Computed values

compound, space group, case, method, remark, result, measured
GaSnAsO6, P-31c, at 300 K, DFT (r2SCAN), -, lattice thermal conductivity 23 W/(m K); isotopically pure lattice thermal conductivity 23 W/(m K); lattice thermal conductivity in 100 nm grains 11 W/(m K); lattice thermal diffusivity 8.0 mm²/s; isochoric heat capacity 2.87 MJ/(m³ K); heat capacity weighted anharmonic linewidth percent of frequency 0.97, -
O2Si, Cmc2_1, -, DFT (r2SCAN), -, highest mode slope 2.5 cm-1/GPa; highest mode Gruneisen parameter 0.05; least Gruneisen parameter of modes from 50 cm-1 -1.5; bulk modulus 26 GPa, "O2Si (amorphous, silica glass): bulk modulus = 37 GPa"
ClCuO2Sr2, R-3m, -, DFT (r2SCAN), -, rms displacement along one axis at 298 K (Sr) 0.104 Å; rms displacement along one axis at 298 K (Cu) 0.113 Å; rms displacement along one axis at 298 K (O) 0.108 Å; rms displacement along one axis at 298 K (Cl) 0.120 Å, -
LiO4Rb2V, Cmc2_1, -, DFT (r2SCAN), -, mean phonon frequency (Rb) 80 cm-1; mean phonon frequency (Li) 445 cm-1; mean phonon frequency (V) 419 cm-1; mean phonon frequency (O) 399 cm-1, -
AsCdInS, R3m, p-type conduction, r²SCAN+SOC, "The undoped crystal's own electrons and holes change the coefficient by 10 μV/K or more up to 10¹⁸ per cm³ at 600 K and up to 10¹⁹ at 900 K, and the second set's often at heavier doping and lower temperature too. Those values, of which some even have their sign reversed, hang on the gap, and on giving electrons and holes the same relaxation time. r2SCAN usually makes a gap too narrow. HSE06 gives these bands a gap of 0.80 eV", Seebeck coefficient at 600 K (doping 1e+18 per cm³) 482 μV/K; Seebeck coefficient at 600 K (doping 1e+19 per cm³) 319 μV/K; Seebeck coefficient at 600 K (doping 1e+20 per cm³) 167 μV/K; Seebeck coefficient at 600 K (doping 1e+21 per cm³) 66 μV/K, -
Be2Ge2As3P, C2, -, DFT (r2SCAN), -, isochoric specific heat at 298 K 0.398 J/(g K), -
Ag2GeHgS3Te, Cm, -, r²SCAN+rVV10, -, vibrational free energy (50 K) 27 meV/atom; vibrational free energy (100 K) 19 meV/atom; vibrational free energy (200 K) -8 meV/atom; vibrational free energy (298 K) -46 meV/atom; vibrational free energy (600 K) -205 meV/atom; vibrational free energy (1000 K) -476 meV/atom, -
N2O3Ti3, Cmcm, -, DFT (r2SCAN), -, mean static permittivity 36.3; mean polar phonon 91 meV; mean phonon 51 meV, -
GaGeHSr, P3m1, -, r²SCAN+SOC, "The undoped crystal's own electrons and holes change the coefficient by 10 μV/K or more up to 10¹⁸ per cm³ at 900 K, and the second set's often at heavier doping and lower temperature too. Those values hang on the gap, and on giving electrons and holes the same relaxation time. r2SCAN usually makes a gap too narrow. HSE06 gives these bands a gap of 0.97 eV", undoped carriers of each sign (600 K) 2.2e+16 per cm³; undoped carriers of each sign (900 K) 5.9e+17 per cm³, -
CsKCa2Sb2, P4mm, at 300 K, r²SCAN+rVV10, -, median free path (heat carriers) 8.7 nm; median speed (heat carriers) 1.7 km/s; median lifetime (heat carriers) 5.3 ps, -
Ag2CuS4Sb, I-42m, -, DFT (r2SCAN), -, compliances at 0 K (S11 + S12) 18.8 1/TPa; compliances at 0 K (S13) -12.0 1/TPa; compliances at 0 K (S33) 27.1 1/TPa, -
Cu2O8SmSr2Ta, P4/mmm, -, DFT (r2SCAN), 4f levels left out, energy above hull 20 meV/atom; density 7.14 g/cm³; net moment without 4f moments 0.00 μB per formula unit; formation energy with spin-orbit coupling -2.636 eV/atom, -
RhSeF, P3m1, holes, r²SCAN+SOC, "The undoped crystal's own electrons and holes change the coefficient by 10 μV/K or more up to 10¹⁸ per cm³ at 900 K, and the second set's often at heavier doping and lower temperature too. Those values hang on the gap, and on giving electrons and holes the same relaxation time. r2SCAN usually makes a gap too narrow. HSE06 gives these bands a gap of 1.67 eV", Seebeck coefficient at 300 K (doping 1e+18 per cm³) 488 μV/K; Seebeck coefficient at 300 K (doping 1e+19 per cm³) 293 μV/K; Seebeck coefficient at 300 K (doping 1e+20 per cm³) 120 μV/K; Seebeck coefficient at 300 K (doping 1e+21 per cm³) 35 μV/K, -
O6Sc2Te, P321, -, DFT (r2SCAN), signs depend on the cell's orientation, second-harmonic coefficient (d11) -0.41 pm/V, -
KVO2(SO4), P212121, -, DFT (r2SCAN), -, vibrational free energy (50 K) 84 meV/atom; vibrational free energy (100 K) 81 meV/atom; vibrational free energy (200 K) 70 meV/atom; vibrational free energy (298 K) 53 meV/atom; vibrational free energy (600 K) -35 meV/atom; vibrational free energy (1000 K) -202 meV/atom, -
B4F2O6Sr, P-1, p-type conduction, HSE06+SOC, "The holes are so heavy that they may hop rather than move in bands, which the calculation assumes", Seebeck coefficient at 600 K (doping 1e+18 per cm³) 834 μV/K; Seebeck coefficient at 600 K (doping 1e+19 per cm³) 636 μV/K; Seebeck coefficient at 600 K (doping 1e+20 per cm³) 437 μV/K; Seebeck coefficient at 600 K (doping 1e+21 per cm³) 235 μV/K, -
La2O5Sn, Pnma, electron carriers, HSE06+SOC, -, Seebeck coefficient at 900 K (doping 1e+18 per cm³) -535 μV/K; Seebeck coefficient at 900 K (doping 1e+19 per cm³) -338 μV/K; Seebeck coefficient at 900 K (doping 1e+20 per cm³) -156 μV/K, -
PbSe, Cmcm, p-type conduction, HSE06+SOC, -, Seebeck coefficient at 600 K (doping 1e+18 per cm³) 574 μV/K; Seebeck coefficient at 600 K (doping 1e+19 per cm³) 377 μV/K; Seebeck coefficient at 600 K (doping 1e+20 per cm³) 195 μV/K; Seebeck coefficient at 600 K (doping 1e+21 per cm³) 81 μV/K, -
ordered Mg0.5Hg0.5Se, R3m, -, r²SCAN+rVV10, without LO-TO splitting, top optical phonon 276 cm⁻¹, -
AlGaTe4Zn, I-4, -, r²SCAN+rVV10, without LO-TO splitting, top optical phonon 317 cm⁻¹, -
Cd2GeSiAs4, I-4, -, r²SCAN+SOC, "The undoped crystal's own electrons and holes change the coefficient by 10 μV/K or more up to 10¹⁸ per cm³ at 900 K, and the second set's often at heavier doping and lower temperature too. Those values hang on the gap, and on giving electrons and holes the same relaxation time. r2SCAN usually makes a gap too narrow. HSE06 gives these bands a gap of 1.01 eV", "undoped Seebeck coefficient (a, 600 K) -379 μV/K; undoped Seebeck coefficient (a, 900 K) -256 μV/K; undoped Seebeck coefficient (c, 600 K) -339 μV/K; undoped Seebeck coefficient (c, 900 K) -239 μV/K", -
InAlS3, Cmc21, -, r²SCAN+rVV10 and r²SCAN, signs depend on the cell's orientation, piezoelectric stress coefficient (e15) 0.10 C/m²; piezoelectric stress coefficient (e24) 0.05 C/m²; piezoelectric stress coefficient (e31) 0.01 C/m²; piezoelectric stress coefficient (e32) 0.03 C/m²; piezoelectric stress coefficient (e33) -0.34 C/m², -
S3Sb2, R-3m, -, r²SCAN+rVV10 and r²SCAN, -, strongest infrared line 77 cm-1; strongest infrared line's intensity 5658 km/mol; total infrared intensity 6003 km/mol; highest polar longitudinal frequency 275 cm-1, -
GaSe, P-6m2, p-type conduction, r²SCAN+SOC, -, highest power factor over relaxation time (300 K) 5.2 ×10¹⁰ W/(m K² s); highest power factor over relaxation time (600 K) 13 ×10¹⁰ W/(m K² s); highest power factor over relaxation time (900 K) 21 ×10¹⁰ W/(m K² s), -